Calculated properties

- SiO2/Si(001) stack (structure 3), Si atom (bonded to 2 O at 1.67 Å, 1 B at 1.95 Å and 1 Si at 2.39 Å; bonded to the added B; 0.4 Å into the amorphous SiO2 from the interface) at a Si dangling bond (backed by three Si, a centre of the Pb family) with B in place of the Si (charge -1; spin moment 1 μB; 1.1 Å into the Si from the interface) in a stack: HSE06 ΔSCF (remark: atoms' shifts narrowly missed their lab check; one small model of the interface; the mean of any spin-split line; the frozen core made Si's shifts 12% too large in test molecules) Si 2p core-level shift (CLS) referenced to the same atom in the defect-free cell -0.80 eV
- SiO2 film on (11-20)-oriented 4H-SiC, Si atom (bonded to 4 O at 1.61 to 1.62 Å; 3.6 Å from the defect's centre; 3.3 Å into the amorphous SiO2 from the other interface) at interstitial C (charge 0; 4.7 Å into the amorphous SiO2 from the interface) in a stack: PBEsol ΔSCF on HSE06 geometries (remark: atoms' shifts narrowly missed their lab check; one small model of the interface; the frozen core made Si's shifts 12% too large in test molecules; includes this model's interface dipole) Si 2p CLS vs. the mean BE inside defect-free 4H-SiC 2.36 eV, initial-state Si 2p CLS vs. the mean line of the defect-free 4H-SiC interior 0.95 eV, Si 2p final-state shift with respect to the mean line in the interior of pristine 4H-SiC 1.41 eV